Computed values

HSE06-D3(BJ)//r2SCAN+rVV10 with a CCSD(T) cluster correction run on α-quartz SiO2(10-10) with 7.6 vicinal silanols per nm², etch step (*O)3Si(OH) + HCl(g) → (*O)3SiCl + H2O(g) (HCl replacing OH), 1.31 nm² surface cell (remark: r2SCAN+rVV10 missed its lab check on barriers) finished: barrier height ΔE‡ above the adsorbed pre-reaction complex = 1.58 eV, transition-state energy relative to the separated reactants = 1.17 eV, reverse barrier from the adsorbed products = 1.17 eV
r2SCAN+rVV10 run on Ge(100)-(2×1):H with one H per dimer atom, reaction BuSH → SBu* + H* (by S-H scission; BuSH = butanethiol), 1.28 nm² supercell (remark: this method missed its lab check on barriers) finished: barrier height measured from the adsorbed state = 1.34 eV, transition-state energy relative to the separated reactants = 0.95 eV
HSE06-D3(BJ)//r2SCAN+rVV10 run on Si(100)-(2×1):F with one F on each dimer atom, etch step F2(g) → F (on a further Si) + F (on its neighbour Ge and a further Si), with the surface's Ge-Si parted (the first reaction of F2 near the Si-Ge back bond of (*Ge)(*Si)SiF2; once the site has reacted with 1 F2; Ge in place of one of the site's Si neighbours), 1.18 nm² surface cell (remark: r2SCAN+rVV10 missed its lab check on barriers; another bond may react more easily; the saddle may be that of another motion) finished: barrier height measured from the adsorbed state = 0.04 eV, transition-state energy relative to the separated reactants = 0.01 eV, backward reaction barrier = 5.42 eV, effective activation energy Ea,eff (largest uphill climb from any state to a later one) = 0.04 eV
HSE06-D3(BJ)//r2SCAN+rVV10 run on β-Si3N4(0001) substrate with reactive-site densities of 6.0 NH2/nm² and 6.0 NH/nm², reaction N-H* + N-Si(SiCl3)Cl2* → (N)2Si(SiCl3)Cl* + HCl (later ligand exchange; following N-H* + Si2Cl6 → N-Si(SiCl3)Cl2* + HCl; the grafted Si is bonded to one NH of the surface; SiCl3 = trichlorosilyl), 1.50 nm² surface cell (remark: r2SCAN+rVV10 missed its lab check on barriers; may be largely strain; the saddle may be that of another motion) finished: forward activation energy = 1.60 eV
r2SCAN+rVV10 run on GaN(10-10) surface without adsorbates, reaction SiH2Cl2(g) → SiH2Cl* + Cl* (dissociative adsorption; SiH2Cl goes to the N atom and Cl to the Ga atom) at two bonded surface atoms (bare Ga and bare N), 1.32 nm² surface cell (remark: this method missed its lab check on barriers; a lower path may exist; no saddle was found) finished: Ea (relative to the path's starting point) = 0.00 eV
rev-vdW-DF2//r2SCAN+rVV10 run on amorphous HfO2 film surface with an areal OH density of 6.7/nm², reaction O-H* + MoCl5 → O-MoCl4* + HCl at a full inhibitor layer of 3-hexyne (bound by hexyne + H* → C6H11*; 2.5 per nm²), 1.19 nm² supercell (remark: not checked against measurements; an unconfirmed saddle; one patch of a glass that a learned potential made; the adsorbed precursor is ionized, so this holds only at about one per cell) finished: barrier height measured from the adsorbed state = 1.02 eV
rev-vdW-DF2//r2SCAN+rVV10 run on Si0.5Ge0.5(100)(2×1) with two H per dimer (one on each atom), etch step (*GeH)(*Si)2Si(OH) + H2O(g) → (*Si)2Si(OH)2 + *GeH2 (H2O breaking the Si-Ge dimer bond), Si site with initial bond lengths Si–O 1.66 Å, Si–Si 2.35 and 2.36 Å, Si–Ge 2.47 Å, cleavage of the 2.47 Å bond, 1.22 nm² surface cell (remark: r2SCAN+rVV10 missed its lab check on barriers; one random arrangement of the alloy) finished: barrier height ΔE‡ above the adsorbed pre-reaction complex = 1.07 eV, transition-state energy relative to the separated reactants = 0.66 eV, ΔE‡_rev = 1.55 eV
ωB97M-V//r2SCAN+rVV10 run on Al2O3 (amorphous, 7.2 OH/nm²) with the adsorbate from Ru(dmbd)(CO)3 → Ru(dmbd)(CO)2* + CO, reaction Ru(dmbd)(CO)2* + H2 → Ru(dmbd)(CO)(H2)* + CO (with the co-reactant's H-H bond parted), 1.11 nm² supercell (remark: not checked against measurements; one patch of a glass that a learned potential made; the slab has a lower form) finished: barrier height measured from the adsorbed state = 1.39 eV, transition-state energy relative to the separated reactants = 1.27 eV, E(adsorbed products) − E(separated reactants) = 0.73 eV, reaction energy from the separated reactants to the separated products = 1.05 eV, reaction energy for desorption of the gaseous product = 0.32 eV